Crystal	Space group	System	Method	Remark	Result	measured
SrRuTeO6	P312	-2.4% uniaxial strain along [0001]	r2SCAN+SOC	-	magnetic moment 0.22 μB per atom	-
CsTlSe	C2/m	-	r2SCAN+D4	-	mean electronic relative permittivity 5.000; long-wavelength refractive index (mean over directions) 2.236	-
CrB-type niobium monoboride	-	+4.5% biaxial strain in the (010) plane, other dimensions held	PET-OMat-S (machine-learned potential)	-	lowest optical phonon at the zone centre (negative if imaginary) 176.3 cm⁻¹	-
barium carbide	C2/c	-	HSE06 hybrid DFT	-	lattice constant a 7.571 Å; lattice constant b 4.770 Å; lattice constant c 8.194 Å; density 3.836 g/cm³; mean distance to the nearest neighbour 1.820 Å; β of the conventional cell 109.2 °	BaC2 (I4/mmm): density 3.9 g/cm³ (X-ray density)
NaAgTe	F-43m	-	rSCAN	-	volume 27.2 Å³ per atom	-
potassium telluride	Fm-3m	+4.5% uniaxial strain along [001]	SCAN	-	computed band gap 2.47 eV	-
niobium	Fddd	+1.5% biaxial strain in the (010) plane	optB88-vdW	doubtful	energy relative to the unstrained cell 4.138 meV/atom	-
Sc2AlO	P63/mmc	-	r2SCAN meta-GGA	-	phonon-limited resistivity at 300 K 23.5 μΩ cm	-
SiC2N4	Pn-3m	-	DFT-LDA	-	volume 20.8 Å³ per atom	-
Ti2RhPt	P4/mmm	-	r2SCAN meta-GGA	-	lattice constant a 4.048 Å; lattice constant c 3.666 Å; density 10.88 g/cm³; mean distance to the nearest neighbour 2.731 Å; mean distance from Ti to its 12 nearest neighbours 2.774 Å	-
Mo4ZnC2P	P-6m2	-	r2SCAN+SOC	-	volume 13.0 Å³ per atom	-
WPd3Cu2	P4/mmm	-	PET-OMAD-S (machine-learned potential)	-	elastic constant C44 118.1 GPa; Poisson's ratio (Hill average) 0.323; longitudinal speed of sound in a polycrystal 4.831 km/s; transverse speed of sound in a polycrystal 2.471 km/s; elastic Debye temperature 345.0 K	-
ordered Cd0.5Zn0.5Se	Pmn21	-	PET-MAD-S 1.6 (machine-learned potential)	-	volume 25.6 Å³ per atom	-
Ba2Zn2AsSbF2	P4mm	-	PET-MAD-S 1.6 (machine-learned potential)	-	bulk modulus 48 GPa	-
Ga	Cmcm	-	r2SCAN meta-GGA	-	lowest optical phonon at the zone centre (negative if imaginary) 57.40 cm⁻¹	-
Ba2Bi2O2Te3	C2/m	on the lattice of Ba2Bi2O2Se3	r2SCAN meta-GGA	-	computed band gap 1.45 eV	-
Nb3C	Cmcm	on the lattice of V3C	HSE12s	-	density of states within about 0.2 eV of the Fermi level 0.353 states/eV per atom	-
BaCuGa	P4/nmm	-	optB88-vdW	doubtful: it includes the strain energy of another functional's geometry	formation energy -0.29 eV per atom	-
AgNi2Ga	P4/mmm	-	HSE06 hybrid DFT	-	formation energy -0.07 eV per atom	-
ordered Hf0.5Zr0.5O2	I-4m2	-0.75% biaxial strain in the (001) plane	HSE06 hybrid DFT	-	computed band gap 5.81 eV	-
Sc2AlN3	Immm	-1.5% uniaxial strain along [001]	HLE17	-	computed smallest direct gap 2.065 eV	-
Na3AgAu2F6	C2/m	-	HSE06 hybrid DFT	-	computed band gap 3.03 eV	-
AgTi	P-6m2	-	r2SCAN+rVV10	-	density of states within about 0.2 eV of the Fermi level 0.673 states/eV per atom	-
NaLa2FeO6	R-3	-	r2SCAN meta-GGA	-	magnetic moment 0.30 μB per atom	-
CsRb2InCl4	P2/m	-	HSE06 hybrid DFT	-	volume 37.8 Å³ per atom	-
yttrium indium oxide	Pnma	+0.8% biaxial strain in the (010) plane	PET-OMat-S+D3(BJ) (machine-learned potential)	-	energy relative to the unstrained cell 1.217 meV/atom; mean in-plane stress, positive in tension 1.803 GPa	-
Li2PbGeS4	I-42m	-1.2% uniaxial strain along [001]	DFT (PBEsol)	-	computed smallest direct gap 2.266 eV	-
SrMg2P2	P-3m1	+2.4% uniaxial strain along [0001]	r2SCAN meta-GGA	-	mean transverse strain -0.413 %	-
Ge2SiC	P-4m2	at 12 GPa	HSE06 hybrid DFT	-	computed band gap 0.00 eV	-
CaCl2-type platinum dioxide	-	-4.5% uniaxial strain along [001]	SG4	-	computed smallest direct gap 0.955 eV	-
Hf2Zr2Al3	P6/mmm	-	HSE06 hybrid DFT	-	formation energy -0.46 eV per atom	-
CaLaIrCu	Amm2	-	HSE06 hybrid DFT	-	computed band gap 0.00 eV	-